DFT results

## amorphous WO3 with an OH density of 4.1 nm⁻², as a model of native W oxide, reaction butanal → C4H7O* + H* (as an enolate), 1.46 nm² supercell
HSE06-D3(BJ)//r2SCAN+rVV10 results
remark: not checked against measurements; one patch of a glass that a learned potential made
reaction energy from the separated reactants to the adsorbed products: -0.22 eV

## bond-breaking step CH4* → CH3* + hydrogen adatom on rhodium (111) with a preadsorbed CH density of 4.0 nm⁻², surface cell area 1.01 nm²
rev-vdW-DF2 results
remark: not checked against measurements
reaction energy E_rxn, non-interacting separate adsorbates: 0.11 eV

## otherwise adsorbate-free Si(001)-(2×1), reaction H* + H* → H2(g) (recombinative desorption) at the two atoms of one dimer (Si-H and Sn-H), 2.36 nm² surface cell
HSE06-D3(BJ)//r2SCAN+rVV10 results
remark: not checked against measurements; the surface rearranged as it relaxed
E_rxn to fully separated products: 1.25 eV
surface reaction energy excluding product desorption: 1.13 eV
product desorption energy: 0.12 eV

## CH3N(CH2)CH2CH(CH3)O* → CH3N(CH)CH2CH(CH3)O* + H* on Ni(111)
optB88-vdW//rev-vdW-DF2 results
remark: not checked against measurements
reaction energy E_rxn, non-interacting separate adsorbates: 0.03 eV

## reaction Cu(acac)2* + O* → Cu(acac)* + CH3C(O)2CHC(CH3)O* on Cu(111), acac: acetylacetonate
RPBE//rev-vdW-DF2 results
remark: this method puts whole depositions too far uphill
reaction energy E_rxn, non-interacting separate adsorbates: 0.08 eV

## a-SiO2 slab with 4.1 surface OH per nm², reaction Mo(CO)6 → Mo(CO)5* + CO at a full inhibitor layer of butyltrihydroxysilane (bound by Si(nBu)(OH)3 + H* → SiC4H11O2* + H2O; 2.8 per nm²), 1.45 nm² supercell
r2SCAN+rVV10 results
remark: not checked against measurements; one patch of a glass that a learned potential made; the slab has a lower form
reaction energy from the separated reactants to the adsorbed products: 1.15 eV
ΔEr for non-interacting reactants going to non-interacting products: 1.50 eV

## CH3C* → CH2C* + H* on Ru(10-15)
RPBE//rev-vdW-DF2 results
remark: not checked against measurements
reaction energy E_rxn, non-interacting separate adsorbates: -0.31 eV

## reaction MoH(NH2)Cp2* → MoHCp2* + NH2* on Mo/N-terminated β-Mo2N(001)
optB88-vdW//rev-vdW-DF2 results
remark: this method puts whole depositions too far uphill
reaction energy E_rxn, non-interacting separate adsorbates: -0.05 eV